{"compound": "Ru", "space_group": "P63/mmc", "system": "step along [-12-10] on the (10-10) surface, unreconstructed, terrace ending in a close pair of planes, one layer high, from the vicinal (20-21) surface with terraces 8.5 Å wide, second lowest-energy edge termination in PBEsol, whose least coordinated atom is Ru with 6 neighbours", "method": "GGA-PBEsol", "decrease in step formation energy per step period upon structural relaxation [meV]": 281, "broken-bond count per step-edge repeat length (terrace contribution subtracted, neighbour cut-off 3.15 Å)": 3, "periodicity L along the step direction [Å]": 2.69, "h_step [Å]": 2.33}
{"compound": "RuAl", "space_group": "Pm-3m", "system": "step along [1-11] on the (110) surface, unreconstructed, one layer high, from the vicinal (3 2 -1) surface with terraces 6.1 Å wide", "method": "GGA-PBEsol", "decrease in step formation energy per step period upon structural relaxation [meV]": 199, "broken-bond count per step-edge repeat length (terrace contribution subtracted, neighbour cut-off 3.09 Å)": 4, "periodicity L along the step direction [Å]": 5.16, "h_step [Å]": 2.11}
{"compound": "NiSi2", "system": "A step (close-packed, with a square microfacet) on the (111) surface, fluorite structure, unreconstructed, terrace ending in a whole Si-Ni-Si layer, one layer high, from the vicinal (335) surface with terraces 12.1 Å wide, third lowest-energy edge termination in PBEsol at midway chemical potentials, whose least coordinated atom is Ni with 4 neighbours, with 1 fewer Si atom per period than the crystal and its terraces would have", "method": "GGA-PBEsol", "decrease in step formation energy per step period upon structural relaxation [meV]": 192, "broken-bond count per step-edge repeat length (terrace contribution subtracted, neighbour cut-off 2.80 Å)": 2.67, "periodicity L along the step direction [Å]": 3.81, "h_step [Å]": 3.11}
{"compound": "Cu", "space_group": "Fm3̄m, No. 225", "system": "step running along the [001] direction on the (110) facet, unreconstructed, one layer high, from the vicinal (210) surface with terraces 3.8 Å wide", "method": "GGA-PBEsol", "decrease in step formation energy per step period upon structural relaxation [meV]": 14, "broken-bond count per step-edge repeat length (terrace contribution subtracted, neighbour cut-off 3.03 Å)": 1, "periodicity L along the step direction [Å]": 3.57, "h_step [Å]": 1.26}